Calculated properties

TiSi (space group Pnma, no. 62), Ga diffusion via vacancies, on Si's site, paired with a vacancy of Si, axes b < c < a by PBEsol on r2SCAN geometries (remark: not checked against measurements; activation energies built on it missed their lab check) → migration energy along [100] 2.88 eV, upper-bound activation energy for migration in three dimensions 2.98 eV, highest saddle-point energy for solute jumps, relative to the most stable solute–vacancy pair 2.75 eV
diffusion of the pair of substitutional Sn and a vacancy on Si sites along the (131) twin boundary in C54 TiSi2, with a the shortest axis and c the longest by DFT-PBEsol (remark: not checked against measurements) → migration energy along [10-1] 1.55 eV, Ea for in-plane migration perpendicular to [10-1] 2.03 eV, lowest activation energy for migration along the boundary minus that in the bulk 0.62 eV, migration barrier in the easiest direction minus the bulk's, plus the segregation energy -0.88 eV
m-ZrO2, Fe_{i} migration, path: the lowest for long-range travel along one line, charge +3 by DFT-PBEsol (remark: a change of spin could lower the barrier; not checked against measurements) → migration barrier 3.02 eV
MoN (space group Pnma, no. 62), Be_{i} migration, axes b < c < a by optB86b-vdW on r2SCAN geometries (remark: not checked against measurements; the perfect host can distort, which makes this less sure) → activation energy for migration within the (100) plane 3.06 eV, upper-bound activation energy for migration in three dimensions 3.61 eV, highest saddle-point energy along the Be diffusion path relative to bulk Be 5.01 eV
diffusion of the pair of substitutional Cu and a vacancy on Ni sites along the (011) twin boundary in MnP-type NiSi by DFT (r2SCAN) (remark: not checked against measurements) → migration energy along [100] 2.25 eV, migration energy along [01-1] 2.25 eV, lowest activation energy for migration along the boundary minus that in the bulk -0.25 eV, migration barrier in the easiest direction minus the bulk's, plus the segregation energy -0.75 eV
NiAl (space group Pm-3m), K migration by the vacancy mechanism, on Ni's site, paired with a vacancy of Ni by RPBE on r2SCAN geometries (remark: not checked against measurements; an upper bound; activation energies built on it missed their lab check) → Em (3D) 2.46 eV, highest saddle-point energy for solute jumps, relative to the most stable solute–vacancy pair 0.18 eV
Ti2AlN (space group P63/mmc), Nb migration by the vacancy mechanism, on Al's site, paired with a vacancy of Al by optB86b-vdW on r2SCAN geometries (remark: not checked against measurements; activation energies built on it missed their lab check) → activation energy for migration within the (001) plane 0.85 eV, highest saddle-point energy for solute jumps, relative to the most stable solute–vacancy pair 0.70 eV
Ru2Al3 (space group I4/mmm, no. 139), Y diffusion via vacancies, on Al's site, paired with a vacancy of Al by DFT (r2SCAN) (remark: not checked against measurements; an upper bound; activation energies built on it missed their lab check) → activation energy for migration within the (001) plane 1.83 eV, upper-bound activation energy for migration in three dimensions 4.00 eV, highest saddle-point energy for solute jumps, relative to the most stable solute–vacancy pair 0.33 eV
HfC (space group Fm-3m, no. 225), Mo_{i} migration by RPBE on r2SCAN geometries (remark: not checked against measurements) → Em (3D) 0.78 eV, highest saddle-point energy along the Mo diffusion path relative to bulk Mo 10.15 eV
RhSi (space group Pnma, no. 62), In diffusion via vacancies, on Si's site, paired with a vacancy of Si, axes b < a < c by optB86b-vdW on r2SCAN geometries (remark: not checked against measurements; activation energies built on it missed their lab check) → migration energy along [010] 1.28 eV, upper-bound activation energy for migration in three dimensions 2.42 eV, highest saddle-point energy for solute jumps, relative to the most stable solute–vacancy pair 0.63 eV
Zr (space group P63/mmc, no. 194), Na diffusion via vacancies, on Zr's site, paired with a vacancy of Zr by RPBE on r2SCAN geometries (remark: not checked against measurements) → activation energy for migration within the (001) plane 0.73 eV, upper-bound activation energy for migration in three dimensions 0.79 eV, highest saddle-point energy for solute jumps, relative to the most stable solute–vacancy pair 0.33 eV, solute–vacancy binding enthalpy at 0 K (positive when the pair is bound) 0.20 eV
diffusion of the pair of substitutional Si and a vacancy on Al sites along the Σ11 (113)[1-10] symmetric tilt grain boundary in L12 Al3Sc by DFT-PBEsol (remark: not checked against measurements; a lower path may exist) → migration energy along [1-10] 0.99 eV, migration energy along [33-2] 1.22 eV, lowest activation energy for migration along the boundary minus that in the bulk -0.07 eV, migration barrier in the easiest direction minus the bulk's, plus the segregation energy -0.19 eV
A-type La2O3, B_{i} migration, path: the lowest for long-range travel within one plane, charge -1 by hybrid DFT (HSE06) (remark: a change of spin could lower the barrier; not checked against measurements) → migration barrier 1.80 eV
NbSi2 (space group P6222, no. 180), Cu_{i} migration by DFT (r2SCAN) (remark: not checked against measurements) → migration energy along [100] 1.55 eV, Em (3D) 1.81 eV, highest saddle-point energy along the Cu diffusion path relative to bulk Cu 3.64 eV
diffusion of the interstitial O along the Σ3 (111)[1-10] symmetric tilt grain boundary in fluorite NiSi2 by RPBE (remark: not checked against measurements) → migration energy along [1-10] 1.66 eV, migration energy along [11-2] 1.66 eV, lowest activation energy for migration along the boundary minus that in the bulk 0.82 eV, migration barrier in the easiest direction minus the bulk's, plus the segregation energy -0.88 eV
diffusion of the pair of substitutional Cl and a vacancy on Al sites along the coincidence interface of Al3Sc(111) with N-terminated WC-type TaN(0001), matched at 1:4 surface cells, rotated by 0°, TaN strained by -1.6% and -1.6% by RPBE (remark: the same calculation in r2SCAN missed its lab check; an idealized interface; a lower path may exist) → migration energy along [10-1] 1.33 eV, migration energy along [-12-1] 1.33 eV, lowest activation energy for migration along the boundary minus that in the bulk -0.09 eV, migration barrier in the easiest direction minus the bulk's, plus the segregation energy -1.16 eV
TiC (space group Fm-3m), La migration by the vacancy mechanism, on Ti's site, paired with a vacancy of Ti by PBEsol on r2SCAN geometries (remark: not checked against measurements; a lower path may be missing; activation energies built on it missed their lab check) → Em (3D) 5.35 eV
NbAl3 (space group I4/mmm), Au migration by the vacancy mechanism, on Al's site, paired with a vacancy of Al by PBEsol on r2SCAN geometries (remark: not checked against measurements; activation energies built on it missed their lab check) → activation energy for migration within the (001) plane 1.66 eV, upper-bound activation energy for migration in three dimensions 1.82 eV, highest saddle-point energy for solute jumps, relative to the most stable solute–vacancy pair 1.66 eV
NbN (space group P-6m2), Cr migration by the interstitial mechanism by DFT (r2SCAN) (remark: not checked against measurements) → Em (3D) 2.77 eV, highest saddle-point energy along the Cr diffusion path relative to bulk Cr 10.59 eV
diffusion of the pair of substitutional Al and a vacancy on Hf sites along the (100) twin boundary in monoclinic HfO2, charge -5 by DFT-PBEsol (remark: the same calculation in r2SCAN missed its lab check; no finite-size charge correction) → migration energy along [010] 3.13 eV, migration energy along [001] 2.80 eV, lowest activation energy for migration along the boundary minus that in the bulk -0.17 eV
Ti2AlC (space group P63/mmc, no. 194), Be_{i} migration by PBEsol on r2SCAN geometries (remark: not checked against measurements) → activation energy for migration within the (001) plane 0.78 eV, upper-bound activation energy for migration in three dimensions 4.04 eV, highest saddle-point energy along the Be diffusion path relative to bulk Be 1.15 eV
PtAl2 (space group Fm-3m, no. 225), Sc diffusion via vacancies, on Al's site, paired with a vacancy of Al by DFT (r2SCAN) (remark: not checked against measurements; activation energies built on it missed their lab check) → Em (3D) 1.02 eV, highest saddle-point energy for solute jumps, relative to the most stable solute–vacancy pair 0.45 eV
Ta2AlC (space group P63/mmc, no. 194), Li diffusion via vacancies, on Al's site, paired with a vacancy of Al by RPBE on r2SCAN geometries (remark: not checked against measurements; activation energies built on it missed their lab check) → activation energy for migration within the (001) plane 0.79 eV, highest saddle-point energy for solute jumps, relative to the most stable solute–vacancy pair 0.79 eV
TaSi2 (space group P6222, no. 180), Ga_{i} migration by PBEsol on r2SCAN geometries (remark: not checked against measurements) → migration energy along [001] 0.57 eV, Em (3D) 0.57 eV, highest saddle-point energy along the Ga diffusion path relative to bulk Ga 4.96 eV, energy of the true interstitial relative to the lowest-energy configuration, in which it occupies a host site 0.13 eV, migration barrier for purely interstitial diffusion, without occupying a host lattice site 1.52 eV